DFT results

Formula	Space group	System	Method	Remark	E<sub>vac</sub> − E<sub>F</sub> [eV]
WGe<sub>2</sub> (tungsten digermanide)	No. 139	(101) surface, film thickness 6.1 Å	PBEsol	-	4.8
(100) TiW<sub>2</sub>NbO<sub>8</sub> surface	No. 35	film thickness 10.1 Å	HSE06	-	3.8
(100) La<sub>2</sub>AlSi surface	No. 11	film thickness 11.7 Å	LDA	-	3.6
(101) IrRh<sub>4</sub>In<sub>5</sub> surface	No. 123	film thickness 12.2 Å	r2SCAN	-	3.9
(010) RbSb surface	No. 14	film thickness 17.9 Å	PBEsol	-	3.0
(100) Ti<sub>5</sub>Zn<sub>2</sub>Al surface	No. 139	film thickness 7.9 Å	PBEsol	-	4.0
(111) VRu<sub>3</sub> surface	No. 221	film thickness 8.7 Å	HSE06	-	4.7
Pd<sub>3</sub>NiSe<sub>8</sub>	No. 12	two-dimensional crystal, 2 monolayers	r2SCAN	-	5.1
(001) Zr<sub>2</sub>CoGe surface	No. 11	film thickness 6.9 Å	SOGGA	-	3.0
(010) TiIn<sub>2</sub> surface	No. 65	film thickness 13.1 Å	r2SCAN	-	4.0
(100) CaNi<sub>4</sub>Sb<sub>2</sub> surface	No. 140	film thickness 7.6 Å	LDA	-	4.5
(110) MgNi<sub>2</sub>Al surface	No. 123	film thickness 6.1 Å	PBEsol	-	4.4
(010) Au<sub>2</sub>Ag<sub>3</sub> surface	No. 43	film thickness 10.5 Å	MS-PBEl	doubtful: a label or description may not fit the structure that was computed	4.2
(11-20) BaNi<sub>3</sub> surface	No. 166	film thickness 12.2 Å	PBEsol	-	3.2
Ta<sub>4</sub>Mo	-	(100) slab, film thickness ~11 Å, {210}-oriented with respect to the parent cubic axes, Ni in place of the outermost Ta	r2SCAN	-	4.4
(010) ordered In<sub>0.5</sub>Al<sub>0.5</sub>Sb surface	No. 8	film thickness 5.6 Å	r²SCAN+D3(BJ)	-	4.3
(10-10) YAuIn surface	No. 189	film thickness 19.8 Å	LDA	-	3.3
(101) V<sub>4</sub>MoIr<sub>5</sub> surface	No. 123	film thickness 10.8 Å	r²SCAN+SOC	-	4.4
(111) Nb<sub>2</sub>Ru<sub>6</sub>B surface	No. 225	film thickness 18.2 Å	r2SCAN	-	5.0
(311) IrPt<sub>3</sub> surface	No. 221	film thickness 11.7 Å	r2SCAN	-	5.5
(11-20) LiSrZnF<sub>6</sub> surface	No. 149	film thickness 5.1 Å	PBEsol	-	8.5
(101) ScPt<sub>5</sub>Zn<sub>4</sub> surface	No. 123	film thickness 11.4 Å	r2SCAN	-	4.5
(110) Pt<sub>3</sub>Ag<sub>5</sub> surface	No. 123	film thickness 9.9 Å	HSE06	-	4.7
γ-LiFeO2	I41/amd	(001) surface, 8.1 Å film	PBEsol	doubtful	4.3